[HISS] Li2S in Pnma, #62, (010) face, thickness t = 7.5 Å: calculated min. direct gap = 4.335 eV
[HSEsol] BiSr2I in R-3m, #166: calculated min. direct gap = 1.477 eV
[DFT-HSE06] AlBiO3, (100) film, about 8 Å thick, orientation given in the ordered crystal's axes, with lanthanum in place of the outermost bismuth: calculated min. direct gap = 3.942 eV
[HSEsol] Cd5S2Se3 in I-4m2, #119, (100) face, thickness t = 8.5 Å: calculated min. direct gap = 2.250 eV
[DFT-HSE06] SnCs2Cl4Br2 in I4/mmm, #139: calculated min. direct gap = 3.485 eV
[r2SCAN+D3(BJ)] Ga2In2P3As in Cm, #8, (010) face, thickness t = 10.1 Å: calculated min. direct gap = 1.773 eV
[HISS] Hg3CdS2Te2 in R3m, #160, (11-20) face, thickness t = 4.4 Å: calculated min. direct gap = 2.435 eV
[HSE06+D3(BJ)] Zr3HfS8 in P2/m, #10, sheet, 1-layer: calculated min. direct gap = 2.039 eV, hole conductivity effective mass (directional harmonic mean) = 0.268 m_0
[HISS] Zn3STe2 in Imm2, #44, (100) face, thickness t = 12.4 Å: calculated min. direct gap = 3.143 eV
[DFT (LDA)] ZrSnSSe3 in Pm, sheet, 2 layers: calculated min. direct gap = 0.855 eV
[PBEsol+D3(BJ)] GaInP2 in Cm, #8: calculated min. direct gap = 1.044 eV [experiment: Ga0.5In0.5P (alloy, F-43m): band gap 1.98 eV]
[HISS] SrKSb in P6_3/mmc, #194, (11-20) face, thickness t = 11.5 Å: calculated min. direct gap = 0.782 eV